tetragonal AgInS4Zn2 (102) surface (#121)
functional: DFT-LDA
VBM depth below vacuum: 5.90 eV

rhombohedral BKS2 (10-11) surface (#167)
functional: DFT (r2SCAN)
VBM depth below vacuum: 5.38 eV

orthorhombic GeTe3Zr (001) surface (#62)
functional: DFT (r2SCAN)
VBM depth below vacuum: 4.73 eV

trigonal MgO6Sb2 (0001) surface (#162)
functional: DFT (r2SCAN)
VBM depth below vacuum: 7.44 eV

SiTeS (P21/c), (100) surface
functional: r²SCAN+rVV10
VBM depth below vacuum: 5.83 eV

monoclinic CuNaO2 (10-1) surface (#12)
functional: DFT (r2SCAN)
VBM depth below vacuum: 5.59 eV

monoclinic Al4CdO7 (100) surface (#15)
functional: DFT (r2SCAN)
VBM depth below vacuum: 6.64 eV

monoclinic AlCsSe2 (001) surface (#15)
functional: r²SCAN+rVV10
VBM depth below vacuum: 4.91 eV